DFT results

When a (10-10)-oriented surface of Ga2InScO6 (P-3m1) (8.6 Å thin film) is calculated with DFT-PBEsol, the mean distance to the nearest neighbour is 1.949 Å, the distance between the film's outermost nuclei is 7.983 Å and the shortest distance between two atoms is 1.816 Å.
We ran DFT-PBE on a (1 0 1)-oriented surface of C16 NiZr2 (I4/mcm) (10.2 Å thin film) and found that its mean distance to the nearest neighbour is 2.642 Å, its distance between the film's outermost nuclei is 8.665 Å and its shortest distance between two atoms is 2.547 Å.
When a slab model of the (11-20) surface of CdSiP2 (cadmium silicon phosphide) (~8 Å thick, indexed on the ordered crystal's axes, outermost P replaced by As) is calculated with DFT-PBEsol, the mean distance to the nearest neighbour is 2.298 Å, the height between the outermost atoms is 7.435 Å and the distance from a replaced site to the nearest atom of the rest of the film is 2.260 Å.
We ran DFT-PBEsol on a (11-20)-oriented surface of Zn2Cd3S3Se2 (R3m) (4.1 Å thin film) and found that its mean distance to the nearest neighbour is 2.356 Å, its distance between the film's outermost nuclei is 2.463 Å and its shortest distance between two atoms is 2.257 Å.